Calculated properties

Formula, Space group, System, Functional, Calculated band gap [eV]
Y-Ir-Ga compound YIrGa, Pnma, -, hybrid DFT (HSE06), 0.00
HgCdCu4Si2O8, Pm, -, hybrid DFT (HSE06), 0.42
BaPd2Al5, Immm, -, HISS, 0.00
copper niobium vanadium oxide (Cu2NbVO6), R3, -, DFT (r2SCAN), 0.80
CsAc2F7, Cmmm, "(100) surface, 3.9 Å film", HISS+SOC, 7.54
calcium zinc phosphide (CaZnP), C2/m, -, DFT (r2SCAN), 0.95
lanthanum oxide (LaO2), Immm, -, HSE12+SOC, 4.99
TaNb2Mo5, I4/mmm, "(100) surface, 6.7 Å film", HSE12s, 0.00
Au3In4Sb2, Immm, "(100) surface, 9.3 Å film", hybrid DFT (HSE06), 0.00
potassium gold cadmium sulfide (KAuCdS2), P2/c, "(010) surface plane, 5.3 Å film", HISS, 3.39
Mo-Ag compound Mo5Ag, C2/m, -, r2SCAN+SOC, 0.00
Au2Zn2Al, -, "(010) film, about 14 Å thick (on the ordered crystal's own axes), with Cu for the outermost Au", hybrid DFT (HSE06), 0.00
TiGeTe6, C2/m, "nanosheet, 1 layer", HSE06+D3(BJ), 0.81
titanium palladium silicide (Ti2PdSi2), P4/mbm, "(100) surface plane, 9.3 Å film", optB88-vdW, 0.00
magnesium iron fluoride (MgFeF4), C2/c, -, hybrid DFT (HSE06), 3.99
(100)-oriented Al4InP2As3 surface, Imm2, 6.0 Å film, hybrid DFT (HSE06), 0.67